Formula & Case & Theory & Remark & Result \\
\hline
clean Ge(100)-p(2×2) with buckled dimers & band of the rock of CH3 bonded to N (mixed with the rock of CH3 bonded to C; the lower in wavenumber of 2 such; 4 modes per cell) at the reacting site after the step Hf(NEtMe)4 → Hf(NEtMe)3* + NEtMe*, 1.3 nm² supercell & r2SCAN+rVV10 & the product may have lower forms & harmonic wavenumber of the lowest mode in the band 1106 cm⁻¹; upper end of the band's harmonic frequency range 1130 cm⁻¹ \\
the reaction Ir(CH2CHCH2)(CO)3* → Ir(CH2CHCH)(CO)3* + H* on Ir(111) precovered with 5.6 NH per nm² & 1.61 nm² cell & RPBE//rev-vdW-DF2 & a bond is so stretched that an adsorbate may be little more than its pieces; a ligand is bound by another atom than usual; the layer rearranges into a higher form than its reference, and a lower one may exist; an adsorbed state may be short-lived; the layer has a lower arrangement that the search missed; the barrier may be far too high, as the path may not begin at the reactant's lowest pose; the search may have missed a lower arrangement of the layer & activation energy from the adsorbed reactant 0.98 eV \\